Computed values

Compound & Symmetry & Theory & Result \\
\hline
intermetallic Au₂NiAl & P4/mmm & r²SCAN & absorption of a small sphere in water (400 to 700 nm) 13 μm²/μm³; absorption of a small sphere in water (700 to 1350 nm) 6.0 μm²/μm³ \\
intermetallic LaRh₄Sn₆ & I4̄2m & r²SCAN & interband ε2 (0.5 eV) 31; interband ε2 (0.75 eV) 18; interband ε2 (1 eV) 14; interband ε2 (1.25 eV) 11; interband ε2 (1.5 eV) 15; interband ε2 (2 eV) 22 \\